First-principles data

formula	space group	case	functional	remark	result	expt.
Sc2GaTe	P6_3/mmc	-	DFT (LDA)	-	formation energy -0.80 eV per atom	-
rock salt baria	-	-	DFT-HSE06	-	theoretical band gap 3.32 eV	band gap 4.2 eV (single crystal)
Lu2Co2Al	Immm	-	DFT-r2SCAN	-	formation energy -0.34 eV per atom	-
B4C (tetraboron carbide)	Cm	-	DFT-r2SCAN	-	net magnetic moment 0.00 μB per atom	-
NaZr3Te6	P-3m1	-	optB86b-vdW	-	elongation of the equilibrium shape 1; flatness of the equilibrium shape 2.39; share of the equilibrium shape on its main form of face 50 %; mean surface energy of the equilibrium shape 0.40 J/m²; formation energy of a 5 nm particle -0.815 eV per atom; sphericity of the equilibrium shape 0.80	-
spinel CdIn2O4	Fd-3m	Sn on In's site	a hydrogen-like model (on r²SCAN's band mass)	a hydrogen-like estimate	defect's donor level by DD-RSH-CAM, below the conduction-band bottom 0.03 eV; defect's deepest level by DD-RSH-CAM, from the nearer band edge 0.03 eV	-
ordered Mg0.25Zn0.75O	Cm	-	DFT-r2SCAN	-	net magnetic moment 0.00 μB per atom	-
BaAl(BO3)F2 (barium aluminum borate difluoride)	P-62c	-	r²SCAN+U ΔSCF, scaled to measurement	-	estimated energy of Ce³⁺'s lowest 4f-5d absorption 5.20 eV	-